Computed values

formula & symmetry & system & method & result \\
\hline
zirconium cobalt arsenide (Zr2CoAs) & #11 & - & DFT-r2SCAN & formation energy -0.82 eV atom⁻¹ \\
Sr2Hf3O8 & C2/m & - & DFT-HSE06 & calculated energy band gap 5.95 eV \\
silver cadmium gallium telluride (AgCd2GaTe4) & #121 & - & r2SCAN+rVV10 & bulk modulus 46 GPa \\
cerium chromium fluoride (CeCrF6) & #225 & - & r2SCAN+U & formation energy -3.67 eV atom⁻¹ \\
HfGe7Si16S48 & #5 & - & r2SCANh & net magnetization 0.00 μB/atom \\
Hg8Tl intermetallic & #139 & - & r2SCAN+rVV10 & modulus of rigidity 5 GPa; modulus of elasticity in tension 14 GPa \\
magnesium cadmium manganese telluride (MgCd2MnTe4) & #25 & - & DFT-r2SCAN & formation energy -0.69 eV atom⁻¹ \\
CdInPS & R3m & Co on In's site & the study of a defect (r2SCAN+rVV10, along one configuration coordinate) & defect luminescence FWHM at 300 K 0.24 eV; defect electron-phonon coupling strength (Huang-Rhys S) 5.7 \\
Mo3N2 & R-3m & dilute Sc solute & DFT-r2SCAN & Mo-site substitutional solution enthalpy of Sc -2.70 eV; ΔH_sol(Sc on Mo site) at saturation 0.59 eV; ΔV per Sc-for-Mo substitution 2.2 Å³ \\
MgB9N & #166 & Ag substitutional on Mg & the study of a defect (r2SCAN, against HSE06's band edges) & E_form (mid-gap Fermi level, growth conditions favoring the defect) 0.92 eV; ΔH_f of the defect at E_F = E_VBM + E_g/2 on its energetically preferred site, in its most favorable growth limit 0.92 eV \\
Pu5AsS4 & #87 & - & DFT-r2SCAN & D_calc 10.04 g/cm³; decomposition energy (negative if stable) 5 meV atom⁻¹; cohesion energy 5.12 eV atom⁻¹; density of states at the Fermi level 0.82 per eV per atom \\
TcBe3 intermetallic & #123 & - & DFT-r2SCAN & formation energy -0.28 eV atom⁻¹ \\
Ca2SiO4 & Fd-3m & - & HSE06 with spin-orbit coupling where it matters, over all directions & m_e* 0.62 m0 \\
MnFe3O5 & Cmcm & (130) surface & r2SCAN+U & anion-site hydrogen adsorption energy ΔE_ads -0.71 eV \\
α-Si3N4 & - & interstitial H & DFT-r2SCAN & single-atom hydrogen binding energy in the host -2.40 eV; effective volume of one added hydrogen atom 0.8 Å³; change in total magnetic moment of the cell on adding one H atom 1 μB \\
Ag2Al2Te3Se & #5 & - & an optimally tuned hybrid (PBE-based) & tuned short-range exact-exchange admixture 34.8 %; spread of the Wannier function used for tuning 3.09 Å² \\
bismuth magnesium oxide (BiMg2O4) & #227 & - & DFT-r2SCAN & maximum local moment m_max 0.16 μB; saturation magnetisation μ_0M_s 0.00 T; spin polarization ratio at the Fermi energy (absolute value) 0.00 %; ferromagnetic stabilization energy relative to the lowest competing magnetic order -7 meV per magnetic atom \\
Na3BN2(001) surface & #14 & - & r2SCAN+rVV10 & γ_surf 0.65 J m-2 \\
NaAsS2(0001) surface & #148 & - & DFT-r2SCAN & γ_surf 0.21 J m-2 \\
V7Ga intermetallic & #139 & - & DFT-PBEsol & modulus of rigidity 43 GPa; modulus of elasticity in tension 121 GPa \\
barium tungsten oxide (Ba7W4O19) & #12 & - & DFT-HSE06 & calculated direct band gap 4.35 eV; calculated electronic band gap E_g with SOC included 4.22 eV \\
Tl2ThTe3 & C2/m & - & DFT-r2SCAN & volume per atom 38.0 Å³ per atom \\
calcium aluminum silicide (CaAl2Si2) & #164 & - & DFT-r2SCAN & net magnetization 0.00 μB/atom \\
hafnium zinc nitride (Hf3ZnN) & #63 & (130) surface plane & RPBE & H adsorption energy (RPBE) -1.01 eV \\
MoCoB & Pnma & compare: mixture & LDA against the same mixture relaxed again & LDA energy relative to the mixture of competing phases -58 meV atom⁻¹ \\
aluminum sulfide (Al2S3) & #166 & (0001) surface plane & r2SCAN+rVV10 & γ_surf 0.14 J m-2 \\
LiVSi2O6 & #15 & - & r2SCAN+U & calculated direct band gap 1.84 eV \\
Ruddlesden-Popper Ba2SnO4(001) surface & - & - & r2SCAN+rVV10 & γ_surf 0.70 J m-2 \\
Al2AsSe(211) surface & #123 & - & DFT-r2SCAN & work function 4.53 eV \\
double perovskite Ca2FeWO6 & - & neutral O vacancy, O-rich chemical potentials & r2SCAN+U & energy of formation 5.81 eV \\
Sb3AsS6 & Pmc21 & Pd on Sb's site & r2SCAN+rVV10, against HSE06's band edges & defect-related photoluminescence (PL) peak energy 0.69 eV; defect capture barrier E_b (classical) 0.33 eV \\
yttrium indium oxide (Y3InO6) & #148 & - & r2SCAN (on a learned potential's structures, which DFT didn't relax again where its forces were small, with any size correction from that potential's own relaxations) & E_m (H_i, lowest-barrier path) 0.697 eV \\